Q: What does HSE06-D3(BJ)//r2SCAN+rVV10 give for the etch step (*N)2(*NH)GeF + HCl(g) → (*N)2GeClF···*NH2 (HCl adding across the Ge-N back bond (to *NH); Ge in place of the reacting Si atom) on (0001)-oriented β-Si₃N₄ covered by NH₂ and NH species at respective areal densities of 6.0 and 6.0 per nm² (simulation box with 1.50 nm² in-plane area) (remark: r2SCAN+rVV10 missed its lab check on barriers; a higher saddle may lie on the way; a proton is already shared or passed in the adsorbed state)?
A: The barrier height ΔE‡ above the adsorbed pre-reaction complex is 1.30 eV.

Q: What does r2SCAN+rVV10 give for the reaction NH3(g) + CH3* → NH2* + CH4(g) (exchange with a surface group; the molecule's H atom bonds to the surface group's C atom, and the rest of the molecule stays on the surface) at a surface Ga atom on otherwise hydrogen-covered GaN (0001) face with a single Al atom incorporated at the closest equivalent outermost-layer site not directly bonded to the reaction center (H adatoms at 0.75 per surface atom, one of them on an adjacent Ga, 1.05 nm² cell) (remark: not checked against measurements)?
A: The ΔE‡ (from the adsorbed state) is 1.53 eV, the TS energy vs. separated reactants is -0.50 eV and the reverse barrier from the adsorbed products is 0.20 eV.

Task: estimate the r2SCAN+rVV10 result for the reaction C2H3O2* + H2 → AcOH + H* at a full inhibitor layer of acetic acid (bound by AcOH + OH* → C2H3O2* + H2O; 0.7 per nm²) on amorphous SiO₂ with a methylated surface, used as a model of SiOCH, having 2.8 Si-CH₃ and 1.4 OH per square nanometer (1.45 nm² of surface per supercell) (remark: this method missed its lab check on layers' densities and losses; one patch of a glass that a learned potential made; the slab may have a lower form).
Answer: barrier height measured from the adsorbed state 1.48 eV, apparent activation energy relative to the separated reactants 1.41 eV, E(adsorbed products) − E(separated reactants) 0.62 eV, reaction energy including product desorption, relative to the separated reactants 1.08 eV and by-product desorption energy 0.46 eV

Q: What does r2SCAN+rVV10 give for the etch step XeF2(g) → 2 F (each on 1 Ge) + Xe (near the surface, with no covalent bond to it) (XeF2 breaking its Xe-F bond) on Ge(100) (clean, p(2×2), buckled dimers) (simulation box with 1.28 nm² in-plane area) (remark: not checked against measurements; no saddle was found)?
A: The ΔE‡ relative to the initial state of the path is 0.00 eV.

Q: What does r2SCAN+rVV10 give for the reaction Si-N + HBr → Si-Br + H-N of one molecule with one Si-N bond in hydrogenated amorphous silicon carbonitride (SiCN:H) with 39% H (modelled as Si36N22C28H54) (at one 1.77 Å bond picked as typical, with the attacked Si bonded to 3 N and 1 C, and the leaving N to 3 Si at angles of 118° and 122° to the bond) (remark: barely checked against measurements; the glass is a bond-switching model; probably about 0.2 eV too low, to judge by coupled cluster on molecules; the highest of 2 saddles; the molecule is no longer intact at the start)?
A: The transition-state energy above the molecule's lowest state beside the bond is 0.85 eV.

Q: What does r2SCAN+rVV10 give for the reaction C4H9* + H2O → C4H10 + OH* at a full inhibitor layer of butanethiol (bound by BuSH → C4H9* + S* + ½ H2; 2.7 per nm²) on bare W(110) slab (1.48 nm² of surface per supercell) (remark: this method missed its lab check on layers' densities and losses; includes a rearrangement of the surface)?
A: The barrier height measured from the adsorbed state is 0.88 eV.

Q: What does r2SCAN+rVV10 give for the etch step HF(g) → F (on 2 Mo) + H (on 1 O) (HF splitting its H-F bond, starting over Mo and O) on Mo(110), with half a layer of O in threefold hollows (2×1) (1.12 nm² cell) (remark: not checked against measurements)?
A: The barrier height measured from the adsorbed state is 0.02 eV, the E_TS relative to the separated reactants is -0.49 eV and the E_b,rev is 0.59 eV.

Task: estimate the r2SCAN+rVV10 result for the reaction BH2* → BH* + H* (decomposition of an adsorbed fragment; the group's H moves to a surface C atom that is two bonds from its site) at two neighbouring top atoms (C-BH2 and bare C) on otherwise H-covered 4H-SiC(000-1) (0.98 nm² cell) (remark: this method missed its lab check on barriers).
Answer: energy barrier 1.12 eV and energy barrier of the reverse step 1.15 eV

Q: What does rev-vdW-DF2//r2SCAN+rVV10 give for the reaction S (adatom) + Si (top layer) → S (top layer) + Si (adatom) (an adatom's exchange into the top layer) on clean Si(001)-(2×1) under −3.0% biaxial strain (slab model with a 2.22 nm² lateral cell) (remark: not checked against measurements)?
A: The energy barrier is 1.32 eV, the energy barrier of the reverse step is 0.81 eV and the E_a,overall (largest energy increase from any state to a later one) is 1.41 eV.

Q: What does RPBE//r2SCAN+rVV10 give for the reaction FC6H4NH2 → C6H5FN* + H* (by C-H scission) on bare Cu(111) (0.88 nm² cell) (remark: r2SCAN+rVV10 missed its lab check on barriers)?
A: The barrier height measured from the adsorbed state is 1.38 eV and the apparent activation energy relative to the separated reactants is 1.81 eV.

Q: What does rev-vdW-DF2//r2SCAN+rVV10 give for the reaction SiH3Cl(g) → SiH3* + Cl* (dissociative adsorption; SiH3 goes to the Ge atom and Cl to the Si atom) at the two atoms of one dimer (bare Si and bare Ge) on otherwise hydrogen-covered silicon (001)-(2×1) surface (slab model with a 2.36 nm² lateral cell) (remark: r2SCAN+rVV10 missed its lab check on barriers)?
A: The ΔE‡ (from the adsorbed state) is 0.26 eV, the TS energy vs. separated reactants is -0.16 eV, the energy barrier of the reverse step is 1.79 eV and the E_a,overall (largest energy increase from any state to a later one) is 0.26 eV.

Task: estimate the RPBE//r2SCAN+rVV10 result for the reaction Ge2H6(g) → Ge2H5* + H* (dissociative adsorption) at two neighbouring top atoms (bare Si and bare Si) on otherwise hydrogen-covered silicon (111) surface (slab model with a 1.15 nm² lateral cell) (remark: r2SCAN+rVV10 missed its lab check on barriers).
Answer: ΔE‡ (from the adsorbed state) 0.14 eV, TS energy vs. separated reactants 0.13 eV and energy barrier of the reverse step 2.24 eV